Q: What does r²SCAN+rVV10 give for Tl₂CdPuSe₄ [P2/m, No. 10]?
A: The energy separation to the next valence band of the same spin is 0.34 eV.

Task: estimate the r²SCAN+U result for Ba2TmMoO6 [I4/mmm].
Answer: energy separation to the next valence band of the same spin 1.56 eV

Q: What does r²SCAN+rVV10 give for Na3Ca2UTe6 [C2/m]?
A: The energy separation to the next valence band of the same spin is 0.00 eV.

Q: What does r²SCAN+U give for ZrTiF₆ [R3̄m, No. 166]?
A: The energy separation to the next valence band of the same spin is 0.00 eV.

Task: estimate the DFT (r2SCAN) result for Li₂Cu₂US₄ [C2/m, No. 12].
Answer: energy separation to the next valence band of the same spin 0.38 eV

Task: estimate the r²SCAN+U result for Mn₂O(PO₄) [Pnma, No. 62].
Answer: energy separation to the next valence band of the same spin 0.09 eV

Q: What does DFT (r2SCAN) give for KTlIrF₆ [P3̄1c, No. 163]?
A: The energy separation to the next valence band of the same spin is 0.03 eV.

Q: What does r²SCAN+rVV10 give for Tl4Y3UTe8 [R-3m]?
A: The energy separation to the next valence band of the same spin is 0.00 eV.

Q: What does r²SCAN+U give for PbV(PO₄)₂ [C2/m, No. 12]?
A: The energy separation to the next valence band of the same spin is 0.65 eV.

Task: estimate the DFT (r2SCAN) result for CmOCl [P4/nmm, No. 129].
Answer: energy separation to the next valence band of the same spin 0.00 eV

Q: What does DFT (r2SCAN) give for Ce₃FeAlS₇ [P6₃, No. 173]?
A: The energy separation to the next valence band of the same spin is 0.01 eV and the energy separation between the spin-up and spin-down valence-band maxima is 0.02 eV.

Q: What does r²SCAN+rVV10 give for HgIn₂NpBr₆ [R3, No. 146]?
A: The energy separation to the next valence band of the same spin is 0.15 eV.